First-principles data

Cs₂NaTlCl₄ (space group #10) was studied in r2SCAN+rVV10, where its occupation n_5p per Cs atom equals 6.0, its occupied Cs 5p band center relative to the valence band maximum equals -7.17 eV, its occupation n_6s per Tl atom equals 1.9, its occupied Tl 6s band center relative to the valence band maximum equals -3.01 eV, its occupation n_6p per Tl atom equals 0.8 and its occupation n_3p per Cl atom equals 5.7. Within r²SCAN, Heusler PrAu₂In is found to have an occupation n_5p per In atom of 2.3 and a band center ε_5p − E_F of occupied In states of -2.70 eV. Within r²SCAN, Ag6In2Sn (space group P-1) is found to have an occupation n_4d per Ag atom of 9.8, a band center ε_4d − E_F of occupied Ag states of -5.16 eV, an occupation n_5s per In atom of 1.3, a band center ε_5s − E_F of occupied In states of -5.90 eV, an occupation n_5p per In atom of 2.5 and a band center ε_5p − E_F of occupied In states of -3.49 eV. Tl₃CeY₂S₆ (space group #12) was studied in r2SCAN+rVV10, where its occupation n_6s per Tl atom equals 1.9, its occupied Tl 6s band center relative to the valence band maximum equals -5.38 eV, its occupation n_6p per Tl atom equals 0.9, its occupation n_5d per Ce atom equals 1.7, its occupation n_4f per Ce atom equals 1.2 and its occupied Ce 4f band center relative to the valence band maximum equals -0.29 eV. Hf₂ZrIrCu₂Al₃ (space group #38) was studied in r²SCAN, where its occupation n_3d per Cu atom equals 9.6, its band center ε_3d − E_F of occupied Cu states equals -3.54 eV, its occupation n_3p per Al atom equals 2.5 and its band center ε_3p − E_F of occupied Al states equals -3.08 eV. Within r²SCAN, LiPrSn₂ (space group #63) is found to have an occupation n_5d per Pr atom of 2.2, a band center ε_5d − E_F of occupied Pr states of -2.17 eV, an occupation n_5s per Sn atom of 1.4, a band center ε_5s − E_F of occupied Sn states of -7.81 eV, an occupation n_5p per Sn atom of 3.0 and a band center ε_5p − E_F of occupied Sn states of -2.74 eV. Ca₃Mg₈Zn₃ (space group #71) was studied in r²SCAN, where its occupation n_3d per Zn atom equals 10 and its band center ε_3d − E_F of occupied Zn states equals -7.41 eV. Zr3C2 (space group R-3m) was studied in r²SCAN, where its occupation n_4d per Zr atom equals 2.8, its occupation n_2p per C atom equals 3.3 and its band center ε_2p − E_F of occupied C states equals -3.21 eV. Po₂Se₃S (space group #12) was studied in r2SCAN+rVV10, where its occupation n_6p per Po atom equals 3.0, its occupation n_4p per Se atom equals 4.5, its occupied Se 4p band center relative to the valence band maximum equals -1.95 eV, its occupation n_3p per S atom equals 4.6 and its occupied S 3p band center relative to the valence band maximum equals -2.14 eV. Within r²SCAN, BaPtF (space group #166) is found to have an occupation n_5p per Ba atom of 6.0, an occupied Ba 5p band center relative to the valence band maximum of -12.88 eV, an occupation n_5d per Pt atom of 9.2, an occupied Pt 5d band center relative to the valence band maximum of -2.36 eV, an occupation n_2p per F atom of 5.7 and an occupied F 2p band center relative to the valence band maximum of -5.36 eV. CsPbBeCl₅ (space group #15) was studied in r2SCAN+rVV10, where its occupation n_5p per Cs atom equals 6.0, its occupied Cs 5p band center relative to the valence band maximum equals -6.54 eV, its occupation n_6s per Pb atom equals 2.0, its occupied Pb 6s band center relative to the valence band maximum equals -6.10 eV, its occupation n_6p per Pb atom equals 1.2 and its occupation n_3p per Cl atom equals 5.5. Ca₂ZnSi₂O₇ (space group #113) was studied in r²SCAN, where its occupation n_3d per Zn atom equals 9.9, its occupied Zn 3d band center relative to the valence band maximum equals -3.46 eV, its occupation n_3p per Si atom equals 0.9, its occupied Si 3p band center relative to the valence band maximum equals -3.97 eV, its occupation n_2p per O atom equals 5.3 and its occupied O 2p band center relative to the valence band maximum equals -2.44 eV. C₁₃H₁₁Cl₃O₂S₄Zn (space group #2) was studied in r2SCAN+rVV10, where its occupation n_2p per O atom equals 4.8, its occupied O 2p band center relative to the valence band maximum equals -3.94 eV, its occupation n_3p per S atom equals 4.0, its occupied S 3p band center relative to the valence band maximum equals -3.37 eV, its occupation n_3p per Cl atom equals 5.1 and its occupied Cl 3p band center relative to the valence band maximum equals -3.98 eV. Ti₄Pd (space group #139) was studied in r²SCAN, where its occupation n_3d per Ti atom equals 2.9, its band center ε_3d − E_F of occupied Ti states equals -1.19 eV, its occupation n_4d per Pd atom equals 9.2 and its band center ε_4d − E_F of occupied Pd states equals -4.01 eV. Sc₂Zn₃Al (space group #194) was studied in r²SCAN, where its occupation n_3d per Sc atom equals 2.1, its band center ε_3d − E_F of occupied Sc states equals -1.51 eV, its occupation n_3d per Zn atom equals 9.9, its band center ε_3d − E_F of occupied Zn states equals -7.54 eV, its occupation n_3p per Al atom equals 3.3 and its band center ε_3p − E_F of occupied Al states equals -3.03 eV. Within r²SCAN, RbBa₂P₅O₁₅ (space group #7) is found to have an occupation n_2p per O atom of 5.1 and an occupied O 2p band center relative to the valence band maximum of -2.63 eV.